First-principles data

Within r²SCAN, the O interstitial (O(i)) in B4C (boron carbide) (Cm, #8) is found to have a distance from the O atom to its nearest neighbour, B (charge 0) of 1.38 Å.

Interstitial O in cubic BAs (F-43m) was studied in HSE06, where its distance from the O atom to its nearest neighbour, B (charge 0) equals 1.37 Å.

O on the N site (O(N)) in BN (boron nitride) (F-43m, #216) was studied in HSE06, where its distance from the O atom to its nearest neighbour, B (charge -1) equals 1.53 Å and its displacement of the O atom from the lattice site (charge -1) equals 0.18 Å.